Simulation summary

Crystal & Symmetry & System & Method & Remark & Result \\
\hline
L21 AlCo2Mn & - & - & r2SCAN & - & volume 11.3 Å³ per atom \\
O6Sc2VZn & P1 & neutral Sc vacancy (Vac_Sc) (site 2 of 2), supercell size: 30 atoms & r2SCAN & - & mean outward shift of the defect site's first shell of neighbours 0.149 Å; largest shift of a host atom 0.283 Å \\
Ge2SiTi6 & P31m & neutral Si vacancy (V_Si), supercell size: 54 atoms & MS-B86bl & - & density of states within about 0.4 eV of the Fermi level 0.724 states/eV per atom \\
RuTlOCl4 & - & neutral Ru vacancy in a sheet, 28-atom cell & HSE06 & - & density of states within about 0.4 eV of the Fermi level 0.343 states/eV per atom \\
Al2IrZr & Cmcm & - & PBEsol & - & volume 16.8 Å³ per atom \\
O3PdRa2(001) surface & Immm & thickness t = 6.7 Å & HSE06 & - & ionization potential 2.86 eV \\
Mg2Ir2Ga & P4/mbm & - & SCAN & - & density of states within about 0.4 eV of the Fermi level 0.216 states/eV per atom \\
Fe2Mn5Ni3(110) surface & P4/mmm & thickness t = 6.0 Å & PBEsol & doubtful & surface energy 2.31 J/m² \\
YInSe2 & R3m & - & DD-r²SCANH & - & calculated widest gap near the Fermi level 1.389 eV; calculated gap between filled and empty levels 1.389 eV \\
AlNbPd14 & P4/mmm & neutral antisite Nb on the Pd sublattice (Nb_Pd) (site 1 of 5), 32-atom host supercell, chemical potentials taken from the elemental phases & PBEsol & - & formation energy -2.31 eV \\
BiIrO4 & P-1 & - & r²SCAN+SOC & - & density of states within about 0.4 eV of the Fermi level 0.499 states/eV per atom \\
Bi2F2OSr2Ti2(100) surface & I4/mmm & thickness t = 4.1 Å & BEEF-vdW & - & electron affinity 3.53 eV \\
Ga3GeSr4 & Pmm2 & La at the Sr position (La_Sr) (next to 5 Ga and 2 Ge), on 1 of 16 sublattice sites & PET-OMAD-S (machine-learned potential) & - & substitution energy -0.42 eV \\
Nb14SnZn & P4/mmm & Ta at the Nb position (Ta_Nb) (site 1 of 5), on 1 of 28 sublattice sites & r2SCAN & - & lattice constant a 6.623 Å; lattice constant c 6.589 Å; mean distance from the doped site to its 8 nearest neighbours 2.808 Å; change in volume per atom 0.075 % \\
AuPt & P4/nmm & - & PBEsol & - & lattice constant a 2.802 Å; lattice constant c 8.142 Å; density 20.37 g/cm³; mean distance to the nearest neighbour 2.783 Å; shortest distance between two atoms 2.765 Å \\
CO2Ti6(001) surface & Pnnm & thickness t = 13.3 Å & r²SCAN+D3(BJ)-ATM & - & density of states within about 0.2 eV of the Fermi level 0.672 states/eV per atom \\
NaYTl2Cl6 & R-3 & - & PBEsol & - & volume 28.9 Å³ per atom \\
WCr3 & Fm-3m & neutral W-on-Cr antisite (next to 8 Cr), 32-atom cell & r2SCAN & doubtful: the cells may be in different spin or electronic states, so their differences needn't come from the stated change & density of states within about 0.4 eV of the Fermi level 0.315 states/eV per atom; net spin moment of the cell 0.571 μB \\
MgHg2Te3 & P3m1 & neutral Te vacancy (site 1 of 6), 48-atom cell, from the pure elements & PBEsol & - & formation energy 1.42 eV \\
MgO2Zn(010) surface & Pmc21 & thickness t = 11.2 Å & PBEsol & - & surface energy 1.32 J/m² \\
ZrNb2MoS8 & P3m1 & neutral Mo-on-S antisite (site 4 of 8), 36-atom cell & r²SCAN+rVV10 & doubtful: a label or description may not fit the structure that was computed & density of states within about 0.4 eV of the Fermi level 0.339 states/eV per atom; spin polarisation near the Fermi level 21.17 %; net spin moment of the cell 1.611 μB; largest spin moment on one atom 1.861 μB \\
F6ReSr & Fm-3m & - & r2SCAN & - & largest spin moment on one atom 1.781 μB \\
Ag2GeHgSSe3 & Cm & Ga at the Ge position (Ga_Ge), on 1 of 4 sublattice sites & MS0 & - & calculated gap between filled and empty levels 0.000 eV \\
BiI6K2Rb & R3 & Pb at the Bi position (Pb_Bi), on 1 of 4 sublattice sites & PBEsol & - & net spin moment of the cell 1 μB; largest spin moment on one atom 0.124 μB \\
AlIn5NP5 & Cm & neutral In vacancy (V_In) (site 1 of 5), supercell size: 24 atoms & HSE06 & doubtful: the moment doesn't fit the electron count, so bands are partly filled on this k-mesh & calculated widest gap near the Fermi level 0.552 eV; calculated gap between filled and empty levels 0.000 eV; net spin moment of the cell 2.501 μB; largest spin moment on one atom 0.714 μB \\
C3Cl4Se2 & P21/m & neutral Se vacancy (V_Se), 36-atom host supercell, chemical potentials taken from the elemental phases & r²SCAN+D3(BJ)-ATM & - & formation energy 1.95 eV \\
Ag5Al2 & R-3m & (10-11) surface, 7.5 Å film & r2SCAN & - & calculated band gap 0.00 eV \\
AgCdGaSe2Te & Cc & - & HSE06 & - & density 5.646 g/cm³; mean distance to the nearest neighbour 2.534 Å; lattice constant a 7.529 Å; lattice constant b 12.92 Å; lattice constant c 7.497 Å; β of the conventional cell 111.8 ° \\
CrV11(010) surface & Cmmm & thickness t = 6.3 Å & HSE06 & - & work function 5.02 eV \\
BaO & P4/nmm & - & HSE06+D3 & - & volume 20.4 Å³ per atom \\
Au2GdSi2(100) surface & I4/mmm & thickness t = 8.5 Å & HSE12s & - & density of states within about 0.2 eV of the Fermi level 0.382 states/eV per atom; spin polarisation near the Fermi level 31.09 %; largest spin moment on one atom 7.255 μB \\
Ni9Ti2Zn & P4/mmm & - & r2SCAN & - & density of states within about 0.4 eV of the Fermi level 0.854 states/eV per atom; largest spin moment on one atom 0.006 μB \\